HSE06 on r2SCAN geometries predicts that La_i at the 30° Shockley partial in Si in Fd-3m (Burgers vector 1/6⟨112⟩, line along ⟨110⟩, glide plane (111), core structure: glide set, with its core atoms paired along the line, one defect per 15.4 Å of line) (remark: not checked against measurements) has a (0/-1) transition level above the bulk valence band maximum for the defect in bulk material of 1.00 eV. DFT-r2SCAN predicts that substitutional Ti on the Si site at the Si-core vacancy-type Frank partial in SiC in P63mc (4H polytype, Burgers vector 1/4[0001], line along ⟨11-20⟩, fault plane (0001), lowest core structure found, one defect per 12.3 Å of line) (remark: not checked against measurements) has an ε(+1/0) − E_VBM,bulk at the core of 0.66 eV. DFT-r2SCAN gives Cr substituting for Ga at an a-type threading edge dislocation (TED) in GaN in P63mc (Burgers vector 1/3⟨11-20⟩, line along [0001], glide plane (1-100), core structure: 5/7 ring, one defect per 10.4 Å of line) (remark: not checked against measurements) a (+1/0) transition level above the bulk valence band maximum for the defect in bulk material of 1.82 eV. DFT-r2SCAN predicts that Si on Ga's site at the As core of the 90° Shockley partial in GaAs in F-43m (Burgers vector 1/6⟨112⟩, line along ⟨110⟩, glide plane (111), core structure: glide set, with the double-period reconstruction, one defect per 16.0 Å of line) (remark: not checked against measurements; includes the potential of a charged line, which depends on the cell) has an ε(+1/-1) − E_VBM,bulk at the core of 0.39 eV, an ε(-1/-2) − E_VBM,bulk at the core of 0.46 eV and an ε(-2/-3) − E_VBM,bulk at the core of 0.74 eV.